1. InGaO3 (Cm), uniaxial [001] strain of -0.8%: PBE calculated E_g (direct) 1.373 eV [observed: unstrained InGaO3 (β-Ga2O3 type, C2/m): band gap 3.3 eV (approximate)]
2. Hf3TaTi2N6 (C2/m), -4.5% biaxial strain in the (001) plane: r2SCAN (remark: doubtful) strain-induced change in total energy 89.64 meV atom⁻¹